When I2La2Te [R-3m, no. 166] is calculated with optB86b-vdW, the formation energy from the elements is -1.52 eV/atom. We ran r²SCAN on Au3Pd2Sm [C2221, no. 20] and found that its formation energy from the elements is -0.67 eV/atom. When perovskite KMgF3 [Pm-3m] is calculated with r²SCAN+rVV10, the formation energy from the elements is -3.62 eV/atom. When PdRb2S2 [Immm, no. 71] is calculated with r²SCAN+rVV10, the formation energy from the elements is -1.07 eV/atom.